Simulation summary

Task: estimate the r²SCAN on HSE06 geometries result for a pair made of a Li atom occupying an Al lattice site and a B atom occupying an Al lattice site in wurtzite aluminum nitride (P6₃mc, No. 186) (charge -1, spin 1/2, about C1 symmetry, nucleus: N with 4 Al at 1.88 to 1.90 Å, 2.93 Å from the atom with the most spin).
Answer: quadrupole coupling eQVzz/h of ¹⁴N -0.10 MHz and net spin on the atom (in its Voronoi cell) 0.025 electrons

Q: What does r²SCAN on HSE06 geometries give for Mg on Ga's site next to Zn on Ga's site in wurtzite GaN (P63mc) (charge 0, spin 1, about Cs symmetry, nucleus: N with 2 Ga at 1.92 Å, 1 Zn at 2.08 Å and 1 Mg at 2.09 Å, with the most spin) (remark: probably depends on the cell's size)?
A: The quadrupole coupling eQVzz/h of ¹⁴N is 2.75 MHz and the net spin on the atom (in its Voronoi cell) is 0.495 electrons.

Task: estimate the HSE06 hybrid DFT result for a pair made of an O atom occupying a N lattice site and an O atom occupying a N lattice site in h-boron nitride (P6₃/mmc, No. 194) (at the measured lattice, charge -1, spin 1/2, about C1 symmetry, nucleus: N with 3 B at 1.40 to 1.45 Å, 2.39 Å from the atom with the most spin) (remark: the sign means little, as η is near 1).
Answer: quadrupole coupling eQVzz/h of ¹⁴N -0.58 MHz and field-gradient asymmetry η 0.99

Q: What does r²SCAN on HSE06 geometries give for a pair made of a B atom occupying a Si lattice site and an Al atom occupying a Si lattice site in beta-silicon nitride (charge -1, spin 1/2, about Cs symmetry, nucleus: N with 1 B at 1.59 Å and 2 Si at 1.73 Å, 2.58 Å from the atom with the most spin, mean of 2 alike)?
A: The quadrupole coupling eQVzz/h of ¹⁴N is -2.48 MHz and the net spin on the atom (in its Voronoi cell) is 0.033 electrons.